{"compound": "Mg3BN3", "space_group": "P4/mmm, tetragonal", "method": "HSE06", "theoretical Eg [eV]": 1.2}
{"compound": "BeHg2Te3", "space_group": "Cmc21", "method": "LDA", "remark": "doubtful: it includes the strain energy of another functional's geometry", "ΔEf [eV per atom]": -0.2}